orthorhombic Cu3Ni (space group Pmmn), (001)-oriented surface, 8.6 Å film / DFT-LDA / work function: 5.24 eV
Sr2Ca2SbBiO (space group I4mm), (100) surface, 7.1 Å film / vdW-DF3-opt2 / work function: 3.53 eV
orthorhombic CoNbB2 (space group Pnma), (010)-oriented surface, 4.7 Å film / HSE06 hybrid DFT / work function: 4.51 eV
tetragonal V7Si (space group I4/mmm), (100)-oriented surface, 10.5 Å film / DFT-LDA / work function: 4.98 eV